Computed values

Task: estimate the PBEsol result for a (10-10)-oriented surface of kotulskite (PdTe) (10.8 Å thick film).
Answer: E_vac − EF 4.80 eV

Task: estimate the BLYP result for the (110) surface of LaZnAl (space group C2/m) (3.9 Å film).
Answer: E_vac − EF 2.40 eV